We ran r²SCAN on MgPd₂Zn₂ (#127) and found that its density of states at the Fermi energy is 0.32 per eV per atom. We ran r²SCAN on Zr₆SiBi₂ (#189) and found that its orbital-resolved DOS at E_F for Zr 4d (eV⁻¹ per Zr atom) is 0.46, its orbital-resolved DOS at E_F for Si 3p (eV⁻¹ per Si atom) is 0.065, its orbital-resolved DOS at E_F for Bi 6s (eV⁻¹ per Bi atom) is 0.003 and its orbital-resolved DOS at E_F for Bi 6p (eV⁻¹ per Bi atom) is 0.047. We ran r²SCAN on ScPtIn₅ (#123) and found that its hyperbolic spectral bandwidth Δ(ħω) is 0.00 eV and its ⟨ε_2^inter⟩ (800–2500 nm) is 32. When Ba₂Pt₃Zn (#25) is calculated with r²SCAN, the cell volume per atom is 26.1 Å^3/atom.